Simulation summary

With r2SCAN, we obtain for one added water molecule (whole or as two hydroxyls) in amorphous In-Ga-Zn oxide (In:Ga:Zn = 3:1:1) (charge 0, as two hydroxyls, with O bonded to Zn at 2.04 Å, Zn at 2.08 Å, Zn at 2.12 Å, and O bonded to Ga at 2.10 Å, In at 2.12 Å, Zn at 2.12 Å) (remark: a learned potential made the glass) a harmonic frequency of the defect's highest localized mode with the host clamped of 3654 cm⁻¹ and an average partial charge of that oxygen from Bader analysis of -1.27 e.